Simulation summary

Crystal & Symmetry & System & Functional & Remark & Result \\
\hline
amorphous In-Ga oxide (In:Ga = 1:5) & - & Ga atom (bonded to 4 O at 1.84 to 1.89 Å), defect-free, quenched sample 2 & DFT-r2SCAN & such values missed their lab check; a learned potential made the glass & quadrupole coupling C_Q of ⁷¹Ga -14.3 MHz; field-gradient asymmetry η 0.41 \\
α-quartz SiO2 & P3221 & N on O's site next to interstitial Na, charge +1, C1 symmetry & PBEsol at r2SCAN's lattice & - & mean distance from N to 2 Si neighbours (for the defect's N) 1.721 Å \\
Ti:HfO2 in the non-polar Pbcn phase, 18.8% Ti on cation sites & - & stress-free, one quasi-random Hf26Ti6O64 cell & DFT-r2SCAN & not checked against measurements & energy relative to the polar Pca21 phase -32.4 meV per formula unit \\
polycrystalline NiSi conductor line in the MnP structure with a 1 nm nonconducting liner & - & trench twice as deep as wide, 295 K, diffuse walls, grain length a third of the conductor's width & LAK + a Boltzmann-Landauer line model & not checked against measurements; some of the line model's inputs missed their lab checks; the grain boundaries' resistance may not be converged; the grain boundaries' resistance may depend on the cell & resistance per length (12 nm wide trench) 3720 Ω/μm \\
aqueous cleavage of the Si-Cl bond of Si(OSiH3)3-Cl (a cluster model of SiO2 with leftover Cl) by water & - & 3 further explicit waters, in pure water, direct path with no adduct & ωB97M-V/C-PCM//B3LYP-D4 & this method missed its lab check & Gibbs energy barrier at 25 °C (largest rise from the reactants or any minimum reached first) 47.7 kJ/mol; log10 of the Eyring rate per bond in s⁻¹ (25 °C, in pure water) 4.4 \\
unimolecular decomposition WOF2⁻ → F + WOF⁻ in vacuum & - & - & ωB97M-V//ωB97X-D3(BJ) & not checked against measurements; a ground state's spin is unsure & dissociation energy at 0 K 5.79 eV \\
single Zn_Si defect 4.1 Å beneath the Si-terminated NbSi2(10-12) surface & - & - & RPBE on rescaled rev-vdW-DF2 geometries & the same calculation in rev-vdW-DF2 missed its lab check on pure metals & substitution energy (Zn taken from solid Zn, Si returned to solid Si) 1.16 eV \\
Pca2_1 Hf0.5Zr0.5O2 (001) slab in vacuum (6 cation layers) & - & polar axis c, Hf and Zr in alternate planes, with 1 × (NH2⁻ added on the positive face and H⁺ added on the negative face) per 26 Å² cell & r2SCAN+rVV10 & not checked against measurements & mean bond length in cation layer 1 (counted from the polarization's positive face) 2.086 Å; mean bond length in cation layer 2 (counted from the polarization's positive face) 2.143 Å; mean bond length in cation layer 3 (counted from the polarization's positive face) 2.141 Å; mean bond length in cation layer 4 (counted from the polarization's positive face) 2.141 Å; mean bond length in cation layer 5 (counted from the polarization's positive face) 2.140 Å; mean bond length in cation layer 6 (counted from the polarization's positive face) 2.100 Å \\
gas-phase reaction AlH2(N(CH3)2) → AlH3 + CH3NCH2 & - & - & rev-vdW-DF2//PBE0-D3(BJ) & the same calculation in ωB97M-V missed its lab check on main-group barriers; the saddle lies below the separated products & activation enthalpy at 298 K (one step) 140.2 kJ/mol \\
ReO2(OH) → ReO(OH) + O (gas phase) & - & - & PBE0-D3(BJ)//ωB97X-D3(BJ) & not checked against measurements & bond dissociation energy at 0 K 6.82 eV \\
bare W(110) against amorphous Si3N4 having 4.3 NH2 and 4.3 NH sites per nm² & - & initial uptake of bis(tert-butylimido)bis(dimethylamido)molybdenum after the inhibitor aniline (100 Pa; a layer with a one-molecule gap in each cell wherever it stays), precursor at 10 Pa & transition-state theory on r2SCAN+rVV10 (no better than guessing on published processes) & this method missed its lab check on sticking probabilities; first steps on ideal surfaces, not a film's selectivity; one patch of a glass that a learned potential made; the slab has a lower form; this approach missed its lab check on selectivity; uptake on W(110) may be too high & log10 of the uptake rate on W(110) over that on Si3N4 (150 °C) 4.6; log10 of the uptake rate on W(110) over that on Si3N4 (250 °C) 5.5; log10 of the uptake rate on W(110) over that on Si3N4 (350 °C) 6.0 \\
reaction of adsorbed Ta(NH2)Br with adsorbed H to form adsorbed Ta(NH2) and HBr on the N-terminated (10-11) surface of ε-TaN & - & - & harmonic transition-state theory on r2SCAN+rVV10//rev-vdW-DF2 & the same calculation in rev-vdW-DF2 missed its lab check on barriers; probably too high; no saddle, and the path may rise further & log10 of the forward rate constant in s⁻¹ (200 °C, per site at unit coverages) -23.3; log10 of the forward rate constant in s⁻¹ (300 °C, per site at unit coverages) -16.6; log10 of the forward rate constant in s⁻¹ (400 °C, per site at unit coverages) -11.9; log10 of the backward rate constant in s⁻¹ (300 °C, per site at unit coverages) 9.7 \\